[PBE] molybdenum ruthenium hydride MoRu₅H₂ in Cm, monoclinic: bulk elastic modulus = 294 GPa
[r2SCAN] RePt intermetallic in P4/mmm, tetragonal: bulk elastic modulus = 346 GPa
[r2SCAN] ThIrAl2Si in I4mm: bulk elastic modulus = 125 GPa
[r2SCAN+rVV10] SbSe₃Tl₃ in P2₁3, cubic: bulk elastic modulus = 24 GPa
[r2SCAN] cubic antiperovskite Ca₃NSb: bulk elastic modulus = 63 GPa
[r2SCAN] SeSiZr in P4/nmm, tetragonal: bulk elastic modulus = 81 GPa; vs observed: bulk modulus 80 GPa (tetragonal P4/nmm, 298 K, Birch-Murnaghan fit, B0' = 16, high-pressure synchrotron XRD)
[r2SCAN+rVV10] Al₂Cs₂O₇Sb₂ in P3̄m1, trigonal: bulk elastic modulus = 51 GPa
[r2SCAN+rVV10] scandium silver germanide ScAgGe in F4̄3m, cubic: bulk elastic modulus = 97 GPa